r2SCAN+rVV10 run on non-crystalline La2Si2O7, one Kr atom, at one cell's lowest site, centred 2.61 Å from the nearest atom of the undisturbed glass, closest contact Kr to O 2.85 Å (remark: not checked against measurements; a learned potential made the glass) finished: E_sol (vs. free gas, < 0 if bound) = 0.37 eV, ZPE correction to E_sol = 0.02 eV
RPBE run on Ni on a Co site at the Σ5 (310)[001] symmetric tilt grain boundary of CaF2-type CoSi2, one solute atom per 0.89 nm² (remark: not checked against measurements) finished: minimum segregation energy over all sites, relative to a substitutional site in bulk CoSi2 (negative if bound) = -0.14 eV
HISS run on V_SiH complex close to the SiO2-on-polar-4H-SiC interface, 0.7 Å into the 4H-SiC from interface 1, the Si face, (0001), of 4H-SiC against SiO2 (remark: one site in one model; shallow levels aren't counted; the passivant doesn't stay bonded at the defect; the defect moves or rebonds away from this site; includes a wider rearrangement of the stack; its depth differs with its charge; a broken-symmetry spin state) finished: stable charge state q at EF = EV (4H-SiC) = 3 e, stable charge state for EF at the 4H-SiC conduction band minimum = -3 e
r²SCAN run on O vacancy with added 2 F near the interface of SiO2 on relaxed Si0.25Ge0.75(001), 0.0 Å into the amorphous SiO2 from interface 1 (remark: one site in one model; not checked against measurements) finished: E_bind(2 F) referenced to free atoms, positive for binding, q = 0 for both initial and final states = 10.10 eV, binding energy of 2 F atoms with respect to free atoms, positive for bound, Fermi level at the Si0.25Ge0.75 valence-band edge = 10.10 eV, energy gained on binding 2 isolated fluorine atoms, Fermi level at mid-gap of Si0.25Ge0.75 = 10.10 eV, binding energy relative to 2 atomic F (positive if bound), EF = E_VBM + Eg of Si0.25Ge0.75 = 10.10 eV